Simulation summary

Formula, Space group, System, experiment, Method, Result
1T-chromium ditelluride, P-3m1, "2D sheet, thickness 1 layer", -, DFT-PBEsol, calculated band gap 0.00 eV
(010) Co1 Pt1 Si2 surface, Pmc2_1, 5.9 Å thick layer, -, MACE-MPA-0 (machine-learned potential), surface energy 1.81 J/m²
Ca1 F3 Rb1, Pm-3m, -, "shear modulus 27.28 GPa (cubic perovskite, 298 K, Hill average of measured single-crystal elastic constants, ultrasonic pulse), Poisson's ratio 0.27 (perovskite, 298 K, Hill average of measured single-crystal constants, ultrasonic pulse)", PET-MAD-S 1.6+D3(BJ) (machine-learned potential), shear modulus (Hill average) 27.42 GPa; Young's modulus (Hill average) 70.62 GPa; elastic constant C11 122.8 GPa; elastic constant C12 21.76 GPa; elastic constant C44 17.76 GPa; Poisson's ratio (Hill average) 0.288
(11-20) Cu1 Ti1 surface, P-6m2, 6.8 Å thick layer, -, PET-MAD-S 1.6 (machine-learned potential), surface energy 1.77 J/m²